First-principles data

We ran DFT-r2SCAN on InSb (F-43m) at a substitutional Se doping level of 2.3×10²⁰ cm⁻³ (Sb-site dopant fraction x = 1.56%) (periodic array of neutral dopants, at the undoped r2SCAN+rVV10 lattice, no spin-orbit coupling) (remark: not checked against measurements) and found that its number of free electrons per dopant atom is 1.